First-principles data

formula & symmetry & system & functional & remark & result & lab value \\
\hline
V$_{3}$Nb$_{3}$Ge$_{2}$Si & P$\bar{6}$2m, No. 189 & - & r²SCAN & - & volume 15.3 Å³/atom & - \\
Sc$_{8}$AlInBi$_{2}$N$_{4}$ & Imm2, No. 44 & - & PET-OMAD-S (machine-learned potential) & - & volume 16.7 Å³/atom & - \\
K2NaUCl6 & Fm-3m & - & SevenNet-0 (machine-learned potential) & - & formation energy -1.89 eV/atom & - \\
Pb$_{5}$S$_{2}$Se$_{2}$Te & C2/m, No. 12 & - & HSE & - & computed smallest direct gap 0.900 eV & - \\
Hf$_{3}$RhFe$_{2}$Al$_{3}$ & P$\bar{6}$2m, No. 189 & - & MACE-MPA-0 (machine-learned potential) & - & shear modulus (Hill average) 54.15 GPa; Young's modulus (Hill average) 142.6 GPa; elastic constant C11 197.8 GPa; elastic constant C12 86.37 GPa; elastic constant C13 114.5 GPa; elastic constant C33 146.6 GPa & - \\
Ni$_{3}$Cu$_{7}$ & Cm, No. 8 & - & r²SCAN & - & volume 11.1 Å³/atom & - \\
Hf$_{2}$AuAs$_{4}$ & P$\bar{4}$m2, No. 115 & at the lattice parameters of Hf$_{2}$CuAs$_{4}$ & r²SCAN & - & mean distance to the nearest neighbour 2.626 Å; mean distance from the Au site to its 4 nearest neighbours 2.524 Å & - \\
ordered Sr$_{0.75}$Ca$_{0.25}$O & Pm$\bar{3}$m, No. 221 & - & HSE & - & volume 16.4 Å³/atom & - \\
BAl3PSb3 & R3m & - & PET-OMAD-S (machine-learned potential) & - & elastic constant C44 25.16 GPa; Poisson's ratio (Hill average) 0.371; Vickers hardness (empirical estimate) 2.486 GPa; longitudinal speed of sound in a polycrystal 4.400 km/s; transverse speed of sound in a polycrystal 1.995 km/s; elastic Debye temperature 230.6 K & - \\
Nb$_{11}$Ru & Immm, No. 71 & uniaxial [010] strain of +1.5% & MACE-MPA-0 (machine-learned potential) & - & energy relative to the unstrained cell 2.892 meV/atom; uniaxial stress, positive in tension 3.468 GPa & - \\
orthorhombic CsPbBr$_{3}$ & - & uniaxial [010] strain of -1.6% & r²SCAN & - & median energy of the optical transitions 6.397 eV; energy relative to the unstrained cell 0.648 meV/atom; uniaxial stress, positive in tension -0.305 GPa & - \\
Be$_{3}$CdHg$_{3}$S$_{7}$ & R3m, No. 160 & uniaxial [0001] strain of -0.5% & r²SCAN & - & volume 20.6 Å³/atom & - \\
LaTiNO2 & I212121 & - & r²SCAN & - & computed band gap 1.62 eV & - \\
Pb3Si3N8 & P-6 & - & GAM & - & bulk modulus 94 GPa & - \\
In$_{5}$N$_{2}$As$_{2}$Sb & R3m, No. 160 & uniaxial [0001] strain of -1% & SOGGA & - & volume 23.3 Å³/atom & - \\
CH$_{4}$As$_{2}$Te & P2$_{1}$/c, No. 14 & - & rVV10 & - & mean distance from the As site to its first shell of neighbours 1.892 Å & - \\
Li$_{7}$Cu & Pmmm, No. 47 & - & PET-OMat-S (machine-learned potential) & doubtful: it relaxed to a cell whose proportions differ from the given one's by over 8% & lowest optical phonon at the zone centre (negative if imaginary) 28.83 cm⁻¹ & - \\
LuSnO & P4/nmm, No. 129 & at the lattice parameters of GdSnO & GGA-PBEsol & - & density of states within about 0.2 eV of the Fermi level 0.196 states/eV per atom & - \\
CdAlBSnO$_{6}$ & R3, No. 146 & - & HSE & - & computed band gap 3.82 eV & - \\
NaBaTiBiO6 & F-43m & +0.5% biaxial strain in the (001) plane & DD-RSH-CAM & - & computed smallest direct gap 3.099 eV & - \\
Mg2ZnBN3 & P63/mmc & - & PET-OMAD-S (machine-learned potential) & - & shear modulus (Hill average) 39.45 GPa; Young's modulus (Hill average) 106.2 GPa; elastic constant C11 183.5 GPa; elastic constant C12 95.33 GPa; elastic constant C13 57.92 GPa; elastic constant C33 242.9 GPa & - \\
Ca$_{3}$FeNb$_{2}$O$_{9}$ & P$\bar{3}$m1, No. 164 & under 3 GPa & HSE & - & computed band gap 0.00 eV & - \\
6H-SiC & P6$_{3}$mc, No. 186 & shear strain of +3.6% between the [11$\bar{2}$0] and [1$\bar{1}$00] directions & HSE06+BSE & - & refractive index at 589 nm with excitons 2.658 & unstrained SiC (6H, P63mc): refractive index 2.6 (visible range) \\
Al$_{2}$Ga$_{2}$PAs$_{3}$ & F$\bar{4}$3m, No. 216 & - & SCAN0 & - & volume 21.8 Å³/atom & - \\